monoclinic AgCdInS3 (Cm) by r2SCAN+rVV10 -> mean Bader basin volume (Ag) 22.5 Å³, mean Bader basin volume (Cd) 20.4 Å³, mean Bader basin volume (In) 19.1 Å³, mean Bader basin volume (S) 28.4 Å³
hexagonal Ga2MnNb6 (P-62m) by r²SCAN -> mean Bader basin volume (Nb) 16.5 Å³, mean Bader basin volume (Mn) 15.7 Å³, mean Bader basin volume (Ga) 18.0 Å³
trigonal Ge2La6MgS14 (P3) by r²SCAN -> mean Bader basin volume (La) 20.8 Å³, mean Bader basin volume (Mg) 5.7 Å³, mean Bader basin volume (Ge) 12.1 Å³, mean Bader basin volume (S) 28.1 Å³
orthorhombic FePrSb3 (Pbcm) by r²SCAN -> mean Bader basin volume (Pr) 21.8 Å³, mean Bader basin volume (Fe) 13.4 Å³, mean Bader basin volume (Sb) 30.2 Å³
cubic AmBr6Cs2Cu (Fm-3m) by r2SCAN+rVV10 -> mean Bader basin volume (Cs) 38.7 Å³, mean Bader basin volume (Cu) 12.4 Å³, mean Bader basin volume (Am) 20.9 Å³, mean Bader basin volume (Br) 36.6 Å³
orthorhombic PtSbSc2 (Amm2) by r²SCAN -> mean Bader basin volume (Sc) 11.6 Å³, mean Bader basin volume (Pt) 30.6 Å³, mean Bader basin volume (Sb) 31.2 Å³
tetragonal AsMg4RbSb2 (P4/mmm) by r2SCAN+rVV10 -> mean Bader basin volume (Rb) 31.0 Å³, mean Bader basin volume (Mg) 7.5 Å³, mean Bader basin volume (Sb) 60.5 Å³, mean Bader basin volume (As) 48.0 Å³
hexagonal CGeTiV (P6_3mc) by r²SCAN -> mean Bader basin volume (Ti) 9.2 Å³, mean Bader basin volume (V) 9.2 Å³, mean Bader basin volume (Ge) 19.8 Å³, mean Bader basin volume (C) 11.9 Å³
hexagonal In2S3 (P6_1) by r2SCAN+rVV10 -> mean Bader basin volume (In) 18.1 Å³, mean Bader basin volume (S) 30.7 Å³
monoclinic P3Sc2Ti (C2/m) by r²SCAN -> mean Bader basin volume (Sc) 10.3 Å³, mean Bader basin volume (Ti) 9.9 Å³, mean Bader basin volume (P) 24.8 Å³
trigonal Ir2O6Sc (P-31m) by r²SCAN -> mean Bader basin volume (Sc) 8.7 Å³, mean Bader basin volume (Ir) 11.6 Å³, mean Bader basin volume (O) 11.7 Å³
orthorhombic GeOTi3 (Cmcm) by r²SCAN -> mean Bader basin volume (Ti) 11.3 Å³, mean Bader basin volume (Ge) 22.2 Å³, mean Bader basin volume (O) 10.3 Å³
tetragonal Al4As2BaO12 (I4/m) by r²SCAN -> mean Bader basin volume (Ba) 23.7 Å³, mean Bader basin volume (Al) 3.2 Å³, mean Bader basin volume (As) 5.8 Å³, mean Bader basin volume (O) 12.4 Å³
tetragonal BiSb2Sc4 (I-42d) by r²SCAN -> mean Bader basin volume (Sc) 13.4 Å³, mean Bader basin volume (Bi) 39.3 Å³, mean Bader basin volume (Sb) 38.2 Å³
Mg2PdIn8 (P4/mmm) by r²SCAN -> mean Bader basin volume (Mg) 8.4 Å³, mean Bader basin volume (Pd) 21.5 Å³, mean Bader basin volume (In) 27.5 Å³
rhombohedral Cu15Pd2Sr2 (R-3m) by r²SCAN -> mean Bader basin volume (Sr) 16.9 Å³, mean Bader basin volume (Pd) 16.6 Å³, mean Bader basin volume (Cu) 13.7 Å³